First-principles data

We ran r2SCAN with HSE06 band edges on S on P's site in zinc-blende GaP in F-43m (remark: may be too deep; only probably shallow; this method missed its lab check) and found that its (0/1+) level relative to the valence band maximum is 2.25 eV and its (0/1+) level's depth below the conduction band minimum is 0.01 eV. When GaP (F-43m) is measured, the defect level below the conduction band is 76 meV (for S, donor, donor concentration 3.5e18 cm-3). When GaP (zincblende, F-43m) is measured, the defect level below the conduction band is 0.104 eV (for S, donor). We ran r2SCAN+rVV10 on the etch step (*O)2SiF2 + HF(g) + MeOH(g) → (*O)SiF3 + *OH + CH3OH(g) (HF breaking the Si-O back bond, with MeOH as the proton's relay; once the site has reacted with 1 HF) on amorphous SiO2 with 4.1 OH per nm² (at the Si that starts bonded to F at 1.57, F at 1.58, O at 1.60 and O at 1.61 Å, whose 1.61 Å bond breaks, 1.45 nm² cell) (remark: not checked against measurements; one patch of a glass that a learned potential made; one site of one small amorphous model; the surface is metastable, as it has a lower form) and found that its E(slab with both reactants co-adsorbed) − E(slab) − ΣE(isolated molecules) is -1.63 eV, its overall reaction energy (isolated reactants to isolated products) is -0.66 eV, its ΔE (separated reactants → adsorbed products) is -1.31 eV and its energy required to desorb the volatile reaction product is 0.65 eV. We ran r2SCAN meta-GGA on the Σ27 (115)[1-10] symmetric tilt grain boundary in CsCl-type RuAl (remark: not checked against measurements) and found that its grain boundary energy (γ_gb) is 1.733 J m⁻² and its interfacial excess volume per unit area is 0.25 Å. When a free pair of neutral palladium and indium atoms (ΔE = E_pair − ΣE_atom, lowest electronic state identified) is calculated with scalar-relativistic ωB97M-V (remark: not checked against measurements), the interaction energy at a separation of 0.8 Å is 621.7 eV, the interaction energy at a separation of 0.9 Å is 389.1 eV, the interaction energy at a separation of 1 Å is 251.0 eV, the interaction energy at a separation of 1.1 Å is 163.6 eV, the interaction energy at a separation of 1.2 Å is 107.6 eV and the interaction energy at a separation of 1.3 Å is 70.26 eV. When the SiH2I/Cu(111) adsorption system is calculated with rev-vdW-DF2 (remark: this method missed its lab check), the ΔE_f (vs. SiH4(g), HI(g), H2(g)) is -1.78 eV. We ran r2SCAN with HSE06 band edges on the point defect La(Mg) in MgAl2O4 spinel in Fd-3m (remark: a further charge may be stable; this method missed its lab check) and found that its q_max (stable charge states) is 1 e and its lower end of the stable charge-state range is 0.00 e. We ran r2SCAN meta-GGA on interstitial F at the metastable form of the coincidence interface of Si-terminated NiSi2(111) with O-terminated α-quartz SiO2(0001) (1 solute per 0.88 nm², 7:4 surface unit cell match, twist angle 19.1°, SiO2 strain 2.4% and 2.4%) (remark: not checked against measurements; an idealized interface, with no sites tried inside the SiO2; the partner has distorted; the clean interface may be only metastable) and found that its energy of the solute at its most stable segregation site minus that at an interstitial site in bulk NiSi2 is -4.01 eV. We ran optB88-vdW//rev-vdW-DF2 on the reaction BN* → B* + N* on Al/Ni-terminated NiAl(110) (remark: the same calculation in rev-vdW-DF2 missed its lab check) and found that its activation barrier relative to the adsorbed reactant is 1.76 eV. We ran transition-state theory on ωB97M(2)//ωB97M-V on the gas-phase reaction SeHCl → Se + HCl (remark: not checked against measurements; the products need a change of spin) and found that its log10 of the high-pressure-limit rate constant in s⁻¹ at 200 °C is -8.6, its log10 of the high-pressure-limit rate constant in s⁻¹ at 300 °C is -4.8 and its log10 of the high-pressure-limit rate constant in s⁻¹ at 400 °C is -2.1. When CaCu5-type YCu5 (structure optimized with r2SCAN) is calculated with LAK, the (ρ₀λ)_a, constant mean free path is 13.4 ×10⁻¹⁶ Ω m², the ρ₀λ product along c (constant mean free path approximation) is 6.11 ×10⁻¹⁶ Ω m² and the constant-mean-free-path ρλ (harmonic mean over the three principal axes) is 9.60 ×10⁻¹⁶ Ω m². When a H(i)-As(B) pair in cubic BAs in F-43m (lowest-energy configuration for each charge state) is calculated with HSE06 hybrid DFT (remark: not checked against measurements), the ΔE_f (q = +1, E_F = E_VBM) at a hydrostatic volume change ΔV/V_0 = -1.5% is 282 meV, the ΔE_f (q = +1, E_F = E_VBM) at a hydrostatic volume change ΔV/V_0 = +1.5% is -274 meV, the change in defect formation energy at -2% biaxial strain in the (001) plane, most favorable orientation, charge state +1, Fermi level at the VBM is 682 meV, the change in defect formation energy at +2% biaxial strain in the (001) plane, most favorable orientation, charge state +1, Fermi level at the VBM is -365 meV, the formation enthalpy change of the defect in charge state +1 with uniaxial loading along [110] to -1% strain, preferred orientation, Fermi energy at the valence-band edge is 193 meV and the formation enthalpy change of the defect in charge state +1 with uniaxial loading along [110] to +1% strain, preferred orientation, Fermi energy at the valence-band edge is -108 meV. When the point defect Rh(Si) in β-Si3N4 (spin-polarized, total moment 1 μB at charge state 0 and 2 μB at charge state -1) is calculated with DD-r2SCAN (remark: such barriers missed their lab check, and real ones can be far lower), the nonradiative hole capture barrier in the Marcus approximation, charge state -1 before capture is 1.02 eV. We ran r2SCAN with semicore states on an O atom (bonded to 4 In at 2.13 to 2.22 Å) in amorphous In2O3 (sample 2, generated by quenching, no defect introduced) (remark: such values missed their lab check; a learned potential made the glass) and found that its ¹⁷O quadrupolar coupling constant C_Q is 1.21 MHz. When the aqueous cleavage of the Ge-Ge bond of Ge(GeH3)(OH)2-GeH3 (a cluster model of germanium) by HF with acetic acid (3 further explicit waters, etchant at 1 mol/L, its parts already together, associative path) is calculated with ωB97M-V/SMD//B3LYP-D4 (remark: this method missed its lab check; ωB97M-V's barriers for Ge and SiGe are far above those from measured etch rates), the activation free energy at 25 °C (largest rise from the reactants or any earlier minimum) is 126.9 kJ mol⁻¹ and the log10 of the Eyring rate constant per bond (s⁻¹) at 25 °C and 1 M preassociated etchant is -9.4. We ran B2GP-PLYP-D3(BJ)//ωB97X-D3(BJ) on the gas-phase dissociative ionization e⁻ + SnMe3(iPr) → SnMe2(iPr) + CH3⁺ + 2 e⁻ (remark: not checked against measurements) and found that its thermodynamic threshold (T = 0 K) is 12.69 eV. When the HF-aided breaking of the Si-Cl bond of SiCl(OH)2-Cl by H2O under aqueous conditions (1 M etchant, 3 more waters treated explicitly, associative channel) is calculated with r2SCAN-D4/SMD//B3LYP-D4 (remark: this method missed its lab check; the change with temperature is unreliable), the log10 of the pseudo-first-order Eyring rate constant per bond in s⁻¹ at 80 °C and 1 mol/L etchant is 4.4. We ran PBE0-D3(BJ)//ωB97X-D3(BJ) on gaseous NbMe3⁻ (quartet, anion of: trimethylniobium) (remark: the doublet is spin-contaminated, so the true gap may differ much) and found that its electronic spin-state splitting E_doublet − E_quartet is 0.41 eV. When polar orthorhombic (Pca21) ZrO2 with Sc on 3.12% of the cation sites and Ta on 3.12% of the cation sites (zero stress, single Zr30ScTaO64 SQS, single domain, axis 1 ∥ long axis, axis 3 ∥ P (fluorite reference)) is calculated with r2SCAN+rVV10 (remark: not checked against measurements), the piezoelectric coefficient e33 is -1.65 C/m2, the piezoelectric coefficient e31 is -1.76 C/m2, the piezoelectric coefficient e32 is -1.90 C/m2, the piezoelectric coefficient e15 is -0.27 C/m2 and the piezoelectric coefficient e24 is 0.73 C/m2. When an Al dangling bond (backed by three N) near the interface of Si3N4 on the polar faces of Al0.25Ga0.75N (0.7 Å into the Al0.25Ga0.75N from interface 1, the metal face, (0001), of Al0.25Ga0.75N against Si3N4, Fermi level at the VBM of Al0.25Ga0.75N, against H2 molecules) is calculated with r2SCAN meta-GGA (remark: one site in one model; not checked against measurements), the formation energy in charge state +1, referenced to the H-passivated site is -1.21 eV, the formation energy in charge state 0, referenced to the H-passivated site is 1.32 eV and the formation energy in charge state -1, referenced to the H-passivated site is 4.73 eV. When the reaction N-H* + SiMe3(NMe2) → N-SiMe3* + HNMe2 (SiMe3(NMe2) = (dimethylamino)trimethylsilane) on Si(100)-(2×1) with one Si–NH2 and one Si–H per dimer and all Si–NH2 sites along the same edge of the row (1.18 nm² of surface per supercell) is calculated with ωB97M-V//r2SCAN+rVV10 (remark: not checked against measurements), the ΔE_rxn (separated reactants → adsorbed products) is -0.84 eV, the overall reaction energy, separated reactants to separated products is -0.40 eV and the byproduct desorption energy, E_des is 0.44 eV. We ran rev-vdW-DF2 on Co(C2H5)Cl adsorbed on Al/Co-terminated CoAl(110) (remark: the program warned about an electronic state) and found that its Co–Cl bond length in the adsorbate is 2.26 Å. We ran ωB97M-V//ωB97X-D3(BJ) on the exchange reaction RhCl3(g) + Al(C2H5)3(g) → Rh(C2H5)Cl2(g) + Al(C2H5)2Cl(g) and found that its ratio of the Eckart tunneling-corrected to the uncorrected rate constant for the highest TS at 100 °C is 1, its ratio of the Eckart tunneling-corrected to the uncorrected rate constant for the highest TS at 200 °C is 1, its ratio of the Eckart tunneling-corrected to the uncorrected rate constant for the highest TS at 300 °C is 1 and its ratio of the Eckart tunneling-corrected to the uncorrected rate constant for the highest TS at 400 °C is 1. When an O atom (bonded to 2 In and 2 Ga at 1.91 to 2.36 Å) in amorphous 2:3:1 indium-gallium-zinc oxide (sample 2, generated by quenching, no defect introduced) is calculated with r2SCAN meta-GGA (remark: such values missed their lab check; a learned potential made the glass), the ¹⁷O quadrupolar coupling constant C_Q is 3.30 MHz and the asymmetry parameter of the nuclear quadrupole interaction is 0.64. When HF2⁻ attack on Si(OH)F2-OH in aqueous solution with Si–O bond cleavage (1 M etchant, 3 more waters treated explicitly, associative channel) is calculated with r2SCAN-D4/SMD//B3LYP-D4 (remark: this method missed its lab check), the Gibbs energy change ΔG for forming the prereaction complex from the separated reactants at 25 °C is -6.7 kJ mol⁻¹, the Gibbs energy of activation Δ‡G for TS1 measured from the isolated reactants (formation of the Si-F bond, 25 °C) is 11.6 kJ mol⁻¹, the free energy of intermediate 1 (adduct) at 25 °C with respect to the separated reactants is -13.0 kJ mol⁻¹, the free energy of the Si–O bond-forming/H-transfer transition state TS2 at 25 °C relative to the reactants at infinite separation is 20.8 kJ mol⁻¹, the Gibbs free energy of the second intermediate (adduct) relative to the separated reactants at 25 °C is 7.8 kJ mol⁻¹ and the Gibbs free energy change from the isolated reactants to the third transition state (coupled Si-O cleavage and H transfer) at 25 °C is 20.8 kJ mol⁻¹. When a surface Ta atom (bonded to 5 N, and to O of the adsorbate; 0.3 Å below the adsorbate-free surface's top heavy atom; one of 2 alike) beside intact adsorbed MoO2Cl2 on clean c-TaN(100) with a distorted structure (adsorbate coverage of 0.65 per nm²) is calculated with PBEsol ΔSCF on r2SCAN+rVV10 geometries (remark: its lab check passed, but had no case like this; the thin slab distorts; the surface is metastable, as it has a lower form; the slab is probably too thin, so it may be 0.4 eV off; its calibration, in a metal, may not carry over), the BE(Ta 4f7/2) relative to the Fermi edge with single-line experimental calibration is 24.01 eV. When the gas-phase reaction AlMeCl2(C2H4) → AlMeCl2 + C2H4 is calculated with ωB97M(2)//PBE0-D3(BJ) (remark: this method missed its lab check), the bond dissociation enthalpy (BDE) at 298 K is 41.5 kJ mol⁻¹. We ran DFT-LDA on anatase TiO2 with 1 N for O and 1 interstitial H in 16 formula units (lowest arrangement found, stress-free, space group Pm, the ideal anatase cell's axes a ≤ b) (remark: not checked against measurements) and found that its unit-cell edge length a is 3.739 Å, its lattice parameter b is 3.748 Å, its lattice parameter c is 9.477 Å, its volume per f.u. is 33.21 Å3 and its greatest deviation of any interaxial angle from 90° is 0.3 deg. We ran HSE06 on r2SCAN+rVV10 geometries on O-deficient orthorhombic Pca2_1 ZrO2 with uncompensated vacancies on 3.12% of the O sites ((001)-oriented layer strained 0% along both in-plane axes, Zr32O62 cell) (remark: not checked against measurements) and found that its calculated band gap (counting any defect levels) is 2.22 eV. When the [1-10] asymmetric tilt boundary Σ3(110)/(114) in BCC Mo is calculated with LAK + Landauer transport (remark: the same calculation in r2SCAN missed its lab check), the resistance-area product is 0.912 fΩ m², the average probability that an electron coming from the (110) grain is reflected is 49.7 %, the average probability that an electron coming from the (114) grain is reflected is 52.7 % and the Landauer–Büttiker conductance per unit area is 0.5609 ×10¹⁵ S/m². We ran scalar-relativistic LDA on a free pair of neutral hydrogen and chromium atoms (energies in the center-of-mass system, classical scattering by the repulsive branch of the lowest state identified) (remark: not checked against measurements) and found that its cross section for momentum transfer at an energy of 100 eV is 0.777 Å², its cross section for momentum transfer at an energy of 300 eV is 0.354 Å², its cross section for momentum transfer at an energy of 1000 eV is 0.116 Å² and its cross section for momentum transfer at an energy of 3000 eV is 0.0322 Å². When CO2 on unpassivated, bare Ni(111) (1.20 intact molecules per nm²) is calculated with rev-vdW-DF2 (remark: the same calculation in r2SCAN+rVV10 missed its lab check), the adsorption energy E_ads (negative = exothermic) is -0.02 eV. When an O atom (bonded to C and Hf; accepting an H bond from O; one of 4 alike) of intact adsorbed Hf(OMe)4 on 4H-SiC(0001), with one OH on each top Si atom (coverage 1.02 per nm²) is calculated with PBEsol ΔSCF on r2SCAN+rVV10 geometries (remark: not checked against measurements; an idealized termination), the O 1s core-level shift with respect to O bound to C and Hf in gaseous hafnium tetramethoxide is -1.26 eV.